Simulation summary

r²SCAN+rVV10 run on a free-standing (100) film of 3 cation layers cut from polar orthorhombic (Pca21) HfO2, polar axis c, bare (remark: this method missed its lab check; it may have no barrier to the lower form; only metastable) finished: change from the bulk in the spacing between cation layers 1 and 2 (counted from the surface, mean of both faces) = -2.6 %
r²SCAN+rVV10 run on free-standing Hf₀.₅Zr₀.₅O₂ slab (parent phase: antipolar orthorhombic Pbca, orientation: (100), cation layers: 6), planes indexed in a 10.0 × 5.2 × 5.1 Å lattice, alternating hafnium and zirconium planes, 2 F replacing oxygen at each of 1 site(s) per 27 Å² per face (remark: not checked against measurements) finished: change from the bulk in the spacing between cation layers 1 and 2 (counted from the surface, mean of both faces) = 0.7 %, change from the bulk in the spacing between cation layers 2 and 3 (counted from the surface, mean of both faces) = 0.1 %, change from the bulk in the spacing between cation layers 3 and 4 (counted from the surface, mean of both faces) = 0.0 %
r²SCAN+rVV10 run on isolated slab with 6 metal-atom layers built from bulk ferroelectric Pca21 ZrO₂ in the (010) orientation, polar axis: c, adsorbed HF: 1 per face, cell area: 27 Å² (remark: not checked against measurements) finished: change from the bulk in the spacing between cation layers 1 and 2 (counted from the surface, mean of both faces) = -1.4 %, change from the bulk in the spacing between cation layers 2 and 3 (counted from the surface, mean of both faces) = 0.3 %, change from the bulk in the spacing between cation layers 3 and 4 (counted from the surface, mean of both faces) = -0.6 %